First-principles data

According to GGA-PBEsol, Ge incorporated on the P sublattice (GeP) (site 1 of 7) in Ga<sub>7</sub>AlP<sub>7</sub>As in Cm (1 in 14) has a substitutional energy of 1.4 eV. At the r²SCAN level, Ni incorporated on the Ir sublattice (NiIr) in YTiNbIr<sub>2</sub> in I-4m2 (1 in 10) shows a substitutional energy of 1.5 eV. At the BLYP level, V substituting for Ta (site 1 of 2) in Hf3Ta2NbC6 in P3m1 (1 in 6) (remark: doubtful: it includes the strain energy of another functional's geometry) shows a substitutional energy of 0.7 eV. According to GGA-PBEsol, Al incorporated on the Ga sublattice (AlGa) in Pt<sub>2</sub>AgGa in P4/mmm (1 in 8) has a substitutional energy of -1.0 eV.